First-principles data

WSeS in P-6m2, No. 187; r²SCAN+D4; crystal density 8.38 g/cm^3; decomposition energy (negative if stable) 13 meV per atom
Sc2Sb in P4/nmm, No. 129; r²SCAN+rVV10; shear modulus 48 GPa; Young's modulus of elasticity 120 GPa
La4NdRu4As2P2O6 in I4/mmm, No. 139; r²SCAN; shear modulus 45 GPa; Young's modulus of elasticity 116 GPa
CdBiSb in P1; r²SCAN+rVV10; atomic volume 29 Å3/atom
delafossite YCuO2 in R-3m, No. 166, temperature: 300; r²SCAN; lattice thermal conductivity along the c axis at 300 K (BTE, r2SCAN) 23.53 W m⁻¹ K⁻¹
BiCuVO5 in P2_12_12_1, No. 19; r²SCAN; shear modulus 24 GPa; Young's modulus of elasticity 62 GPa
MoBO3 in P63/m; r²SCAN+U; atomic volume 12 Å3/atom
Cd2Si2AsP3 in C2, No. 5, (30-1) surface; r²SCAN; valence band maximum below the vacuum level 5.4 eV
LiScSn3O8 in P6_3mc, No. 186, temperature: 300; HSE06; largest principal value of the lattice thermal conductivity tensor at 300 K (HSE06, phonon BTE) 13.68 W m⁻¹ K⁻¹; directionally averaged lattice thermal conductivity κL of the isotopically pure crystal at 300 K from the HSE06 phonon BTE 12.55 W m⁻¹ K⁻¹; relative contribution of four-phonon processes to the scattering of heat-carrying modes at 300 K, from the Boltzmann transport equation with HSE06 3.1 %; phonon mean free path at 50% cumulative lattice thermal conductivity at 300 K (BTE, HSE06) 103.9 nm; lattice thermal conductivity along the a axis at 300 K from the Boltzmann transport equation with HSE06 13.68 W m⁻¹ K⁻¹; lattice thermal conductivity along the b axis at 300 K from the Boltzmann transport equation with HSE06 13.68 W m⁻¹ K⁻¹
Sr2TiWO6 in Fm-3m, No. 225; r²SCAN, for the best-conducting or the mean polarisation; first plasmon energy Ep (best-conducting or mean polarisation) 2.18 eV
Sr18NiTi8O36 in C2/m, No. 12; r²SCAN (remark: without LO-TO splitting); highest optical phonon frequency at Γ 816 cm-1
Au2Tl3 in I-43d, No. 220; a learned potential, on a structure that the potential relaxed and DFT didn't; equilibrium volume V0 from ML force field relaxation only (no DFT relaxation) 25.24 Å3/atom; MLFF formation energy E_form of the MLFF-optimised structure without DFT re-optimisation 0.180 eV/atom; machine-learned force field energy above the hull of competing phases (MLFF-optimised geometry, not optimised by DFT) 180 meV per atom
ilmenite-type AgSbO3; r²SCAN; static εr 10
Cu2Ta4O11 in C222_1, No. 20; r²SCAN+U; total magnetic moment per atom 0.0 μB per atom
W15Te6Se10S14 in Cm; r²SCAN with independent particles and HSE06's gap, where absorption reaches 1 per μm (remark: by direct transitions alone, 1.18 eV above the indirect gap); E(α = 1 μm⁻¹) 2.12 eV
MgBeBN in P63/mmc, (0001) surface; r²SCAN; E_surf 1.6 J/m2
AgScTe2 in P-42_1m, No. 113; AMSET without the carriers' screening of phonons (r²SCAN's bands fitted to HSE06's, with spin-orbit coupling); polar optical phonon (POP) fraction of intrinsic electron scattering at 900 K 97 %; thermoelectric power factor (PF) anisotropy ratio, best/worst axis, with electron doping optimised for the best axis (AMSET, T = 900 K) 2.0; AMSET-calculated best-axis power factor (PF) at 900 K, maximized over electron concentration 38.9 μW/(cm K²); electrical conductivity at an electron concentration of 10¹⁹ cm⁻³ and 900 K (AMSET) 10 S/cm; electron mobility at n = 10¹⁹ cm⁻³ and 900 K (AMSET) 6 cm²/(V s)
Ca2PbS3 in P-3m1; r²SCAN+rVV10; atomic volume 24 Å3/atom
BaNb2O6 in Pbcn, No. 60; r²SCAN; crystal density 5.25 g/cm^3; decomposition energy (negative if stable) 33 meV per atom; E_coh 6.64 eV/atom; vs observed: BaNb2O6 (orthorhombic): density 5.44 g/cm³ (298 K)
LiBa3Ca4 in R-3m; r²SCAN, from the Fermi surface; mean free-carrier plasma frequency ωpl 1.81 eV
LaTaO4 in Pna2_1, No. 33, temperature: 300; r²SCAN; lattice thermal conductivity along the most conductive direction at 300 K (BTE, r2SCAN) 2.95 W m⁻¹ K⁻¹; mean κ_lat at 300 K with no phonon–isotope scattering (r2SCAN phonon BTE) 2.22 W m⁻¹ K⁻¹; relative weight of four-phonon processes in the scattering of heat-conducting phonons at 300 K (r2SCAN Boltzmann transport) 7.8 %; phonon mean-free-path at a normalised accumulated thermal conductivity of 0.5 at 300 K (Peierls–Boltzmann equation, r²SCAN) 14.3 nm; lattice thermal conductivity along the a axis at 300 K from the Boltzmann transport equation with r2SCAN 1.45 W m⁻¹ K⁻¹; lattice thermal cond. κ_latt ∥ b (T = 300 K, r2SCAN, Boltzmann eq.) 2.95 W m⁻¹ K⁻¹
SrPtAg4 in P-6m2, No. 187; PBEsol; atomic volume 20 Å3/atom
Cu2CdO4 in I41/a; r²SCAN+U with the gap of HSE06, with independent particles; extinction coefficient k of the film at 365 nm 1.47; n_film(365 nm) 3.76
HgAsP in Pna2_1, No. 33, temperature: 300; Boltzmann equation in r²SCAN+rVV10; mean κ_lat at T = 300 K obtained by solving the phonon Boltzmann equation with r2SCAN force constants 1.09 W m⁻¹ K⁻¹; worst-direction phonon thermal conductivity kph at 300 K (Boltzmann transport, r2SCAN) 0.85 W m⁻¹ K⁻¹; ratio of largest to smallest principal lattice thermal conductivity at 300 K from the phonon Boltzmann equation at the r²SCAN level 1.53; mean phonon Γ/ω at 300 K (r2SCAN BTE) 2.29 %; wave-like tunneling fraction of the lattice thermal conductivity at 300 K from the Boltzmann transport equation with r2SCAN 5.93 %